DFT results

Task: estimate the r²SCAN result for a neutral Ba-site vacancy (V_Ba) (next to 6 S) in Ba3OS2 (space group P-3m1) (24-atom cell).
Answer: calculated widest gap near the Fermi level 2.498 eV and calculated gap between filled and empty levels 0.000 eV

Q: What does BEEF-vdW give for a Cs atom occupying a Rb lattice site (Cs_Rb) (site 1 of 2) in Mo3Rb2As3 (space group P-6m2) (1 in 8)?
A: The substitution energy is -0.08 eV.

Q: What does optB88-vdW give for PdSr3P4 (space group Immm)?
A: The density of states within about 0.4 eV of the Fermi level is 0.300 states/eV per atom.

Task: estimate the MS-B86bl result for a (010) slab of AlAu4 (space group Cmmm) (4.9 Å film).
Answer: density of states within about 0.2 eV of the Fermi level 0.295 states/eV per atom

Task: estimate the GLLB-SC result for Sr2SbBr (space group I41/amd).
Answer: hole mass (harmonic mean over directions) 0.593 m_e

Q: What does rVV10 give for a 2D slab of PtSnTiS6 (space group R3) (1 layer)?
A: The hole mass (harmonic mean over directions) is 0.513 m_e.

Task: estimate the PBEsol result for a Cr atom occupying a Li lattice site (Cr_Li) (site 1 of 2) in hexagonal lithium peroxide (space group P63/mmc) (1 in 36).
Answer: calculated gap between filled and empty levels 0.000 eV

Q: What does PBEsol give for Mg8Si3Ge (space group Pm-3m)?
A: The formation energy is -0.19 eV/atom.

Q: What does r2SCAN+D3(BJ)-ATM give for CaSiN2 (calcium silicon nitride) (space group I-42d)?
A: The hole mass (harmonic mean over directions) is 1.303 m_e.

Q: What does SevenNet-l3i5 (machine-learned potential) give for the (110) surface of AgCu2Zn3 (space group P4/mmm) (4.0 Å film)?
A: The surface energy is 0.97 J/m2.

Q: What does r²SCAN give for an As atom occupying a Si lattice site (As_Si) in WSi (space group P4/nmm) (1 in 16)?
A: The lattice constant a is 3.174 Å, the lattice constant c is 5.590 Å, the mean distance from the doped site to its 14 nearest neighbours is 2.817 Å and the change in volume per atom is 0.613 %.

Task: estimate the MACE-MPA-0 (machine-learned potential) result for YCu2Zn (space group Pnma).
Answer: formation energy -0.28 eV/atom

Q: What does PBEsol give for a neutral N vacancy in BaLaNO (space group Pmc21) (32-atom cell, from the pure elements)?
A: The formation energy is 2.56 eV.

Q: What does r²SCAN give for N substituting for O (site 2 of 3) in ZnTa2O6 (space group Imm2) (1 in 24)?
A: The net spin moment of the cell is 1 μB and the largest spin moment on one atom is 0.658 μB.

Q: What does r²SCAN give for a (101) slab of Al4Sc5La (space group P4/mmm) (13.2 Å film)?
A: The density of states within about 0.2 eV of the Fermi level is 0.817 states/eV per atom.

Task: estimate the SevenNet-0 (machine-learned potential) result for a (001) slab of AgAu2 (space group I4/mmm) (18.4 Å film).
Answer: surface energy 0.69 J/m2

Task: estimate the PBEsol result for a (110) slab of CuPtZr4 (space group P4/mmm) (9.3 Å film).
Answer: surface energy 1.86 J/m2

Q: What does HSE06 give for neutral antisite Zn on the Mg sublattice (Zn_Mg) (next to 1 S and 3 Te) in Zn5Mg2STe6 (space group R3m) (42-atom cell)?
A: The mean outward shift of the defect site's first shell of neighbours is -0.089 Å and the largest shift of a host atom is 0.110 Å.

Task: estimate the PET-OMAD-S (machine-learned potential) result for a (100) slab of Rh2Ti2La (space group I4/mmm) (8.5 Å film).
Answer: surface energy 1.50 J/m2

Q: What does PBEsol give for Fe substituting for Pt (site 1 of 3) in Co4Pt5Zn (space group P4/mmm) (5% Fe)?
A: The lattice constant a is 2.691 Å, the lattice constant c is 18.06 Å, the mean distance from the doped site to its 12 nearest neighbours is 2.571 Å and the change in volume per atom is -0.670 %.

Q: What does PBEsol give for Ti2NbAl9 (space group Immm)?
A: The calculated band gap is 0.00 eV.

Q: What does HSE06 give for a Si atom occupying a Sb lattice site (Si_Sb) (site 1 of 2) in CoMnSb (space group Fm-3m) (1 in 8)?
A: The density of states within about 0.4 eV of the Fermi level is 0.324 states/eV per atom, the spin polarisation near the Fermi level is 9.74 %, the net spin moment of the cell is 39.03 μB and the largest spin moment on one atom is 3.926 μB.

Task: estimate the HSE06 result for a N atom occupying an O lattice site (N_O) in RhCs4O4 (space group I4/m) (1 in 16) (remark: not the ground state).
Answer: calculated widest gap near the Fermi level 1.846 eV, calculated gap between filled and empty levels 1.846 eV, net spin moment of the cell 9 μB and largest spin moment on one atom 1.548 μB

Task: estimate the LDA result for a neutral Cu vacancy in VCuGa2 (space group P4/mmm) (32-atom cell, from the pure elements) (remark: doubtful: it includes the strain energy of another functional's geometry).
Answer: formation energy 0.95 eV